Simulation summary

monoclinic Al$_4$AsPSb$_2$ (Pm, #6) by PW91 → effective mass of electrons 0.34 m_e
cubic ordered BaTe$_{0.25}$S$_{0.75}$ (Pm-3m, #221) by PBEsol → effective mass of electrons 0.40 m_e
monoclinic SnPb$_2$GeCl$_8$ (P2/m, #10) by PBEsol → effective mass of electrons 0.47 m_e
orthorhombic ZnBe$_3$O$_4$ (Amm2, #38) by PBE → effective mass of electrons 0.45 m_e